When ScAuO2 (space group R-3m) is calculated with DFT (PBEsol) (remark: doubtful: two programs disagree under PBEsol), the mean electron effective mass is 0.36 electron masses.
We ran AM05 on Na2LiBrI2 (space group Cmcm) (remark: doubtful) and found that its hole mass (harmonic mean over directions) is 0.875 m_e.